- HfNiAu (Pnma, no. 62): r2SCAN meta-GGA signed spin polarisation of the current (majority +, minority −) 0.00 %, smallest principal plasma frequency 2.63 eV, intraband plasma frequency maximised over crystal directions 4.42 eV, ρλ 16.8 10⁻¹⁶ Ω m², ρλ figure of merit along the optimum axis 11.8 10⁻¹⁶ Ω m², highest ρλ among the transport axes 26.5 10⁻¹⁶ Ω m²
- Zr4TiN5 (I4/m, no. 87): isotropic Eliashberg theory in r²SCAN superconducting critical temperature Tc from the isotropic Eliashberg equations 15.3 K
- TlBS2 (R-3m, no. 166), (10-14) face: r²SCAN+rVV10 specific surface energy 0.3 J m-2
- Bi3SbTe6 (R-3m, no. 166): r²SCAN+rVV10 phononic thermal conductivity κph parallel to the crystallographic a axis at room temperature from the BTE at the r2SCAN level 1.57 W/m-K, BTE-calculated b-direction phonon thermal conductivity κph at room temperature in r2SCAN 1.57 W/m-K, κL along c at room temperature (r2SCAN-BTE) 0.59 W/m-K, thermal-conductivity-weighted median phonon mean free path at room temperature from r2SCAN BTE calculations 32.2 nm, average lattice thermal conductivity κL at room temperature without isotope scattering (Boltzmann transport equation, r2SCAN) 1.25 W/m-K, r2SCAN BTE 4ph share of heat-carrying phonon scattering at room temperature 6.6 %; vs experiment: Bi1.5Sb0.5Te3 (alloy, R-3m): thermal conductivity = 0.79 W/(m K) (single crystal, in the basal plane, 298 K, lattice part, p-type)
- 10H-ZnS (P63mc): DD-r²SCANH with spin-orbit coupling theoretical band gap 3.9 eV; vs experiment: ZnS (sphalerite, F-43m): band gap = 3.6 eV (at Γ)
- HoTi2Ga4 (I4/mmm, no. 139), (112) face: r2SCAN meta-GGA specific surface energy 1.5 J m-2
- TiSn2O4 (P4_2/mbc, no. 135): r²SCANh (remark: with spin-orbit coupling) decomposition energy (negative if stable) 42 meV atom⁻¹
- AlGeO2 (R-3m, no. 166): r2SCAN meta-GGA density 5.04 g/cc, decomposition energy (negative if stable) 173 meV atom⁻¹, cohesive energy per atom 5.53 eV atom⁻¹, total DOS at the Fermi energy 0.09 per eV per atom
- Sn2Sb2Se5 (Pnma, no. 62): r²SCAN with the gap of HSE06, with independent particles largest principal refractive index at 1550 nm 4.51
- Na2MgSiO4 (Pc, no. 7): HSE06, of the electrons alone, at long wavelengths optical birefringence 0.008, refr. index 1.529; vs experiment: Na2MgSiO4 (isometric): refractive index = 1.523 (at 589 nm)
- LaMoO3 (Pnma, no. 62), temperature: 300: Boltzmann equation in r²SCAN+U (remark: without scattering by spins) isotropically averaged lattice contribution to the thermal conductivity at room temperature (DFT+U, r2SCAN functional) 5.25 W/m-K, lattice thermal conductivity along the least conductive direction at room temperature (BTE, r2SCAN+U) 5.05 W/m-K, κ_lat anisotropy ratio (max/min) at room temperature from BTE calculations using r2SCAN with a Hubbard U correction 1.07
- ZnAlSbTe (P3m1, no. 156): Meep, on r²SCAN with the gap of HSE06 wire-grid polarizer extinction ratio at 193 nm 17.9 dB, wire-grid polarizer transmittance at 193 nm 33 %
- LaNi2P2 (I4/mmm): PBEsol, quasi-harmonic to first order direction-averaged linear CTE at room temperature from PBEsol 14.9 10⁻⁶/K, PBEsol mean coefficient of linear thermal expansion (CLTE) between 300 and 1000 K 15.9 10⁻⁶/K, average Grüneisen parameter at room temperature (PBEsol) 2.232, isochoric thermal pressure coefficient at room temperature calculated with the PBEsol functional 5.72 MPa/K
- V3GaC2 (P6_3/mmc, no. 194): r2SCAN meta-GGA E_form -0.6 eV atom⁻¹
- brizziite (sodium metaantimonate): Kwant, on bands from HSE06 with spin-orbit coupling (remark: or less, for an indirect gap, without phonons) forward peak current density of the tunnel junction -6 log₁₀ of A/cm², reverse tunneling current at VR = 0.3 V -6 log₁₀ of A/cm²
- Ho6NpO12 (R-3): r2SCAN meta-GGA thermal-conductivity-weighted median phonon mean free path at room temperature from r2SCAN BTE calculations 42.3 nm, r2SCAN BTE 4ph share of heat-carrying phonon scattering at room temperature 13.3 %, r2SCAN lattice thermal conductivity for 50 nm grains normalized to the bulk value at room temperature 56.2 %